Calculated properties

Calculations on the (100) surface of marcasite-type RuAs2 in Pnnm (13.6 Å film) with DFT (LDA) (remark: doubtful: it includes the strain energy of another functional's geometry) yield a surface energy per unit area of 2.46 J m-2.
Calculations on the (010) surface of Al3P2As in Imm2 (5.9 Å film) with PET-OMat-S (machine-learned potential) yield a surface energy per unit area of 0.92 J m-2.
Calculations on cubic NaTh3(111) in Pm-3m (5.7 Å thin film) with DFT-PBEsol yield a surface energy per unit area of 0.91 J m-2.
With SCAN, we obtain for monoclinic cadmium metavanadate(010) in C2/m (7.2 Å thin film) (remark: doubtful: it includes the strain energy of another functional's geometry) a surface energy per unit area of 0.63 J m-2.
Calculations on the (110) surface of CoRuAl2 in P4/mmm (4.1 Å film) with SevenNet-0 (machine-learned potential) yield a surface energy per unit area of 2.20 J m-2.
Calculations on the (111) surface of Pd in Fm-3m (20.5 Å film) with PET-OMat-S (machine-learned potential) yield a surface energy per unit area of 1.26 J m-2. In the lab, Pd (fcc, Fm-3m) shows a mean surface energy of 2.1 J/m².
With DFT-r2SCAN, we obtain for orthorhombic sodium hyperoxide(010) in Pnnm (13.9 Å thin film) (remark: doubtful: it includes the strain energy of another functional's geometry) a surface energy per unit area of 0.41 J m-2.
With PET-OMat-S (machine-learned potential), we obtain for the (110) surface of HfCoSi in F-43m (10.1 Å film) a surface energy per unit area of 1.59 J m-2.
Calculations on the (0001) surface of EuCd2As2 in P-3m1 (14.2 Å film) with DFT-PBEsol yield a surface energy per unit area of 0.54 J m-2.
Calculations on rhombohedral NaLaTe2(10-10) in R-3m (7.9 Å thin film) with PET-OMat-S+D3(BJ) (machine-learned potential) yield a surface energy per unit area of 0.83 J m-2.
With AM05, we obtain for orthorhombic platinum monogermanide(001) (9.1 Å thin film) (remark: doubtful: it includes the strain energy of another functional's geometry) a surface energy per unit area of 1.47 J m-2.
With PET-OMat-S (machine-learned potential), we obtain for monoclinic Nb2S5(100) in C2 (7.8 Å thin film) a surface energy per unit area of -0.01 J m-2.
With BLYP, we obtain for trigonal ordered InP0.5As0.5(11-20) in P3m1 (8.4 Å thin film) (remark: doubtful: it includes the strain energy of another functional's geometry) a surface energy per unit area of 0.30 J m-2.
Calculations on tetragonal Fe2ZrSi2(100) in I4/mmm (7.6 Å thin film) with DFT-PBEsol (remark: doubtful) yield a surface energy per unit area of 2.92 J m-2.
Calculations on the (100) surface of CsScF4 in I-4m2 (16.2 Å film) with optB88-vdW (remark: doubtful: it includes the strain energy of another functional's geometry) yield a surface energy per unit area of 0.10 J m-2.
With DFT (LDA), we obtain for tetragonal Co2ZrSi2(100) in I4/mmm (3.7 Å thin film) (remark: doubtful: it includes the strain energy of another functional's geometry) a surface energy per unit area of 2.75 J m-2.
With PET-MAD-S 1.6 (machine-learned potential), we obtain for wurtzite mercury(II) sulfide(11-20) (6.2 Å thin film) (remark: doubtful: the cells may differ in a second way, such as a distortion that only some of them made, so their differences needn't come from the stated change) a surface energy per unit area of 0.12 J m-2.
With PET-OMAD-S (machine-learned potential), we obtain for tetragonal tungsten digermanide(101) in I4/mmm (9.3 Å thin film) a surface energy per unit area of 1.74 J m-2.
Calculations on the (001) surface of MgCuAl2 in Cmcm (10.6 Å film) with DFT-r2SCAN (remark: doubtful: it includes the strain energy of another functional's geometry) yield a surface energy per unit area of 1.56 J m-2.
With DFT-PBE, we obtain for orthorhombic calcium magnesium silicide(010) in Pnma (4.4 Å thin film) (remark: doubtful: it includes the strain energy of another functional's geometry) a surface energy per unit area of 1.00 J m-2.
With DFT-PBE, we obtain for cubic CuRu3(111) in Pm-3m (4.3 Å thin film) (remark: doubtful: it includes the strain energy of another functional's geometry) a surface energy per unit area of 1.60 J m-2.
Calculations on orthorhombic WMoGe2Si2(100) in Cmmm (9.3 Å thin film) with DFT-r2SCAN (remark: doubtful: it includes the strain energy of another functional's geometry) yield a surface energy per unit area of 2.04 J m-2.
With DFT-PBEsol, we obtain for hexagonal dipalladium silicide(10-10) in P-62m (11.2 Å thin film) a surface energy per unit area of 1.73 J m-2.
Calculations on monoclinic BaSnS2(010) in P2_1/c (11.9 Å thin film) with AM05 (remark: doubtful: it includes the strain energy of another functional's geometry) yield a surface energy per unit area of 0.21 J m-2.
Calculations on orthorhombic KC(100) in Immm (4.7 Å thin film) with PBE+D3(BJ) (remark: doubtful: it includes the strain energy of another functional's geometry) yield a surface energy per unit area of 0.37 J m-2.
With DFT (LDA), we obtain for the (110) surface of VCoSi in F-43m (5.7 Å film) (remark: doubtful: it includes the strain energy of another functional's geometry) a surface energy per unit area of 3.11 J m-2.
With PBE+D4, we obtain for monoclinic lanthanum orthoborate(010) (5.1 Å thin film) (remark: doubtful: it includes the strain energy of another functional's geometry) a surface energy per unit area of 1.15 J m-2.
Calculations on orthorhombic IrWO5(110) in Amm2 (4.1 Å thin film) with DFT-r2SCAN (remark: doubtful: it includes the strain energy of another functional's geometry) yield a surface energy per unit area of 0.97 J m-2.
Calculations on rocksalt calcium monoselenide(110) in Fm-3m (12.5 Å thin film) with MS2 (remark: doubtful: it includes the strain energy of another functional's geometry) yield a surface energy per unit area of 0.88 J m-2.
With EAM (force field), we obtain for hexagonal WPb2(0001) in P6_222 (10.1 Å thin film) a surface energy per unit area of -0.20 J m-2.
With DFT-PBEsol, we obtain for monoclinic MgZn2S3(010) in Cc (17.2 Å thin film) (remark: doubtful: it includes the strain energy of another functional's geometry) a surface energy per unit area of 0.67 J m-2.
Calculations on tetragonal CsFe2As2(101) in I4/mmm (3.6 Å thin film) with DFT-PBEsol yield a surface energy per unit area of 0.92 J m-2.